DFT results

| Formula | Symmetry | Method | Compression modulus [GPa] |
|---|---|---|---|
| La4SbTe2 | I-42d | PBEsol | 64 |
| Zn<sub>2</sub>Si<sub>2</sub>AsP<sub>3</sub> | C2, No. 5 | r2SCAN+rVV10 | 92 |
| BaYZn<sub>2</sub>Ge<sub>2</sub> | P-3m1, No. 164 | r2SCAN | 63 |
| Y<sub>3</sub>Ni<sub>6</sub>Zn<sub>5</sub> | Immm, No. 71 | r2SCAN | 109 |
| SrAu2Sb2 | P21/m | r2SCAN+rVV10 | 74 |
| Lu2CdSe4 | Fd-3m | r2SCAN+rVV10 | 63 |
| Zr<sub>2</sub>CoSi<sub>2</sub> | C2/m, No. 12 | r2SCAN | 160 |
| D022 TaGa<sub>3</sub> | - | r2SCAN | 144 |